Calculated properties

Pb3Os2O8 (space group P2/m)
functional: DFT-HSE06
formation energy per atom: -0.91 eV/atom

tetragonal La2MgS4 (space group I-42d, No. 122)
functional: r2SCAN+rVV10
formation energy per atom: -2.20 eV/atom

monoclinic Mo8O21 (space group Pc, No. 7)
functional: r2SCAN+U
remark: not an altermagnet
degree of spin polarisation of a current flowing in the best direction: 0.00 %
largest altermagnetic splitting between spin-up and spin-down bands: 0.00 eV
average altermagnetic spin splitting: 0.000 eV

chalcopyrite BeCN2 (space group I-42d, No. 122)
functional: DFT-HSE06
computed minimum vertical gap between the valence and conduction bands: 5.18 eV

orthorhombic ZnAl2SiO6 (space group Imma, No. 74)
functional: DFT-r2SCAN
density: 4.31 g/cm^3
energy relative to competing phases: 42 meV atom⁻¹
atomization energy per atom: 5.93 eV/atom

orthorhombic Mg2HgCdTe4(010) slab (space group Pmn21, No. 31)
functional: r2SCAN+rVV10
surface formation energy: 0.29 J/m2

orthorhombic HfZr2N4 (space group Pnma, No. 62)
functional: DFT-r2SCAN
density: 8.00 g/cm^3
energy relative to competing phases: 4 meV atom⁻¹
atomization energy per atom: 7.10 eV/atom

tetragonal GeBi2Se (space group I4/mmm, No. 139)
functional: r2SCAN+D4
elastic shear modulus: 22 GPa
modulus of elasticity: 57 GPa

Sr3La3AgCo7O21 (space group R3)
functional: DFT-r2SCAN
formation energy per atom: -2.01 eV/atom

brannerite-type MgV2O6 (space group C2/m)
functional: DFT-r2SCAN
density: 3.65 g/cm^3
energy relative to competing phases: 13 meV atom⁻¹
atomization energy per atom: 5.78 eV/atom

triclinic LaGeP2 (space group P-1, No. 2), spin-restricted
functional: r2SCAN+rVV10
density: 4.99 g/cm^3
atomization energy per atom: 4.69 eV/atom
total density of states (TDOS) at EF: 0.271 per eV per atom

orthorhombic PdF4(010) slab (space group Fdd2, No. 43)
functional: DFT-r2SCAN
VBM depth below vacuum: 10.25 eV

hexagonal BaZnGe(10-13) slab (space group P63/mmc, No. 194)
functional: DFT-r2SCAN
surface formation energy: 0.76 J/m2

orthorhombic LiNiN (space group Pmc21, No. 26), double counting: following, bands: pbesol, kelvin: 600
functional: PBEsol+DMFT at 600 K
magnetic-ion contribution to the states at the poorer edge of the DMFT gap (0 if there is no gap or a wide band sets it): 0.00 %

orthorhombic YRhS3 (space group Pnma, No. 62)
functional: r2SCAN+rVV10
computed band gap Eg: 0.96 eV

cubic Bi2Sn3Se3 (space group Pm-3m, No. 221)
functional: r2SCAN+rVV10
B0: 57 GPa